[DFT (r2SCAN)] HfZrO4 [Pc], substitutional sulfur impurity at the oxygen site, on the O sublattice with 2 Hf and 1 Zr neighbours, average bond length 2.11 Å, total magnetization 0 μB for q = +2 and 1 μB for q = +1, in a metastable structure at q = +1 (remark: one charge is never the lowest (negative U); the carrier changes its orbital on the way; one vibration describes it poorly; from an extrapolated curve; such barriers missed their lab check, and real ones can be far lower): classical capture barrier from the configuration-coordinate curves (electron capture at charge +2) = 0.01 eV
[r2SCAN with semicore states] a-InGaO (In:Ga = 1:1), O atom (bonded to 3 In at 2.05 to 2.13 Å), defect-free, melt-quenched sample 7 (remark: such values missed their lab check; a learned potential made the glass): quadrupole coupling C_Q of ¹⁷O = 5.03 MHz
[optB88-vdW//rev-vdW-DF2] SiH2I adsorbed on Si-terminated NbSi2(10-12) precovered with 16.3 F per nm², 1.53 nm² cell (remark: the same calculation in rev-vdW-DF2 missed its lab check on clean surfaces; the surface itself rearranges; the layer rearranges into a higher form than its reference, and a lower one may exist; an adsorbed state may be short-lived; a bond is so stretched that an adsorbate may be little more than its pieces; the layer has a lower arrangement that the search missed; may include a further rebuilding of the surface; the clean surface was searched harder than the layer): change in adsorption energy from the clean surface (positive if weaker) = 1.31 eV
[HSE06 on r2SCAN geometries] a-In–Ga–Zn–O with cation ratio In:Ga:Zn = 1:1:2, O atom (bonded to 1 Ga and 2 Zn; 3.14 Å from the defect) (the lower in coupling of 2 such) at an O vacancy (charge 0; the missing O was bonded to 1 Ga and 3 Zn; nearest metals Ga at 1.4 Å, Zn at 1.7 Å, Zn at 1.7 Å, Zn at 2.3 Å and Zn at 3.3 Å) (remark: such values missed their lab check; a learned potential made the glass): quadrupole coupling C_Q of ¹⁷O = 4.79 MHz
[r2SCAN+rVV10 + SOC] an adatom of Re on free-standing monolayer 2H-WSe2 (remark: the same atoms are lower as another defect; such values missed their lab check): transition level above valence band (+1/0) = 0.07 eV, transition level below conduction band (+1/0) = 1.34 eV, transition level relative to the vacuum level (+1/0) = -5.02 eV, transition level above valence band (0/-1) = 0.85 eV, transition level below conduction band (0/-1) = 0.56 eV, transition level relative to the vacuum level (0/-1) = -4.24 eV
[HSE06 (partly with r2SCAN force constants) + T-matrix and Boltzmann transport] α-Ga2O3 [R-3c], interstitial Cu, charge +1, no free-carrier scattering, 1e20 defects/cm³, 300 K, relaxation-time approximation (remark: the same calculation in r2SCAN missed its lab check on dopants that give free carriers; the defect's scattering is probably a little low; rough, as an atom is too loosely held to be harmonic): phonon frequency (below which 50% of the heat is carried) = 2.5 THz, phonon mean free path (below which 50% of the heat is carried) = 51 nm
[rev-vdW-DF2] α-cristobalite SiO2(101) with 4.9 single silanols per nm², band of the Si-O stretch of OH bonded to Si (mixed with the bend of OH bonded to Si; motion of the slab's own bonds; the lower in wavenumber of 2 such; 2 modes per cell) at the reacting site after the step O-HfBr3* + H2O → O-HfBr2(OH)* + HBr (earlier: HfBr4 binds at O-H and loses Br as HBr), 1.6 nm² cell (remark: the product may have lower forms): mean length of the stretching bonds = 1.650 Å
[HSE06 on r2SCAN geometries] amorphous In-Ga-Zn oxide (In:Ga:Zn = 2:3:1), Ga atom (bonded to 4 O; 3.90 Å from the defect) at an O vacancy holding one H (charge -1; as H on metal; the missing O was bonded to 1 In and 2 Ga; nearest metals In at 1.8 Å, Ga at 1.8 Å, Ga at 2.4 Å, Zn at 2.8 Å and In at 2.9 Å) (remark: such values missed their lab check; a learned potential made the glass; metals trap two of the electrons, and in HSE06 such forms are almost never as stable as charge +1): quadrupole coupling C_Q of ⁷¹Ga = 7.5 MHz
[HSE06 on r2SCAN geometries] a-InZnO (In:Zn = 1:1), Zn atom (bonded to 4 O; 3.71 Å from the defect) at an O vacancy holding one H (charge +1; as H on metal; the missing O was bonded to 1 In and 2 Zn; nearest metals Zn at 1.8 Å, Zn at 1.9 Å, In at 2.4 Å, In at 3.4 Å and Zn at 3.5 Å) (remark: such values missed their lab check; a learned potential made the glass): quadrupole coupling C_Q of ⁶⁷Zn = 16.1 MHz
[G0W0@ωB97X-D3(BJ)//ωB97X-D3(BJ)] gaseous PdCl, name: palladium monochloride (remark: not checked against measurements): binding energy of occupied level 1 (counted from the highest, with levels of like energy grouped) = 9.8 eV, binding energy of occupied level 2 (counted from the highest, with levels of like energy grouped) = 10.1 eV, binding energy of occupied level 3 (counted from the highest, with levels of like energy grouped) = 10.5 eV, binding energy of occupied level 4 (counted from the highest, with levels of like energy grouped) = 11.1 eV, binding energy of occupied level 5 (counted from the highest, with levels of like energy grouped) = 11.8 eV, binding energy of occupied level 6 (counted from the highest, with levels of like energy grouped) = 11.8 eV
[rev-vdW-DF2] Ir(acac)3 adsorbed on Ir(211) precovered with 4.4 Al per nm², 1.82 nm² cell, acac: acetylacetonate (remark: this method missed its lab check on clean surfaces): adsorption energy (negative if bound) = -2.97 eV, change in adsorption energy from the clean surface (positive if weaker) = 0.26 eV
[r2SCAN on HSE06 geometries] ZrSiO4 [I4_1/amd], complex of an interstitial hydrogen atom and a substitutional aluminum impurity at the silicon site, charge -1, spin 1/2, about C1 symmetry, nucleus: Al with 4 O at 1.71 to 1.78 Å, part of the defect, 3.86 Å from the atom with the most spin (remark: this charge is never the stable one; the isotropic part lacks core polarization): isotropic ²⁷Al hyperfine coupling a = 2.71 MHz, axial ²⁷Al hyperfine coupling b (A∥ = a + 2b) = 0.40 MHz